Simulation summary

At the r2SCAN+rVV10//rev-vdW-DF2 level, bond scission in Al(CH3)3* to give Al(CH3)2* and CH3* on the Al3Sc(111) slab terminated by Al and Sc and precovered with scandium at 10.3 atoms/nm² (A = 1.16 nm²) (remark: the same calculation in rev-vdW-DF2 missed its lab check on clean surfaces' barriers; the surface itself rearranges; may include the slab's own magnetism; the program warned about an electronic state; the barrier may be too high, as the path starts above the reactants' lowest state) shows a forward barrier E_a,fwd, referenced to the adsorbed reactant of 0.59 eV.
At the RPBE//rev-vdW-DF2 level, the reaction Mo(CH2CHCH2)Cp(CO)2* → Mo(CH2CHCH2)(CO)2* + (Cp)* on Mo(110) precovered with 1.7 CH2CHCH2 per nm² (A = 1.75 nm²) (remark: an adsorbed state may be short-lived; a lower path may have been missed; only an estimate, as no saddle converged; DFT didn't follow the whole path) shows a forward barrier E_a,fwd, referenced to the adsorbed reactant of 2.70 eV.
According to optB88-vdW//rev-vdW-DF2, CH2NH(ads) → CHNH(ads) + H(ads) on NiSi(111) with mixed Ni/Si termination (remark: the same calculation in rev-vdW-DF2 missed its lab check) has a forward barrier E_a,fwd, referenced to the adsorbed reactant of 0.84 eV and an apparent activation energy relative to the gas-phase reactant of -1.55 eV.
According to RPBE//rev-vdW-DF2, the elementary step SiI3N(C(CH3)(NCH(CH3)2))(CH(CH3)2)* → SiI2N(C(CH3)(NCH(CH3)2))(CH(CH3)2)* + I* over NiSi2(111) with Si termination (remark: a lower, chelated state may have been missed; the barrier may be too low, as DFT didn't follow the whole path; the reactant is unbound in this method, so this means little) has a forward barrier E_a,fwd, referenced to the adsorbed reactant of 0.55 eV.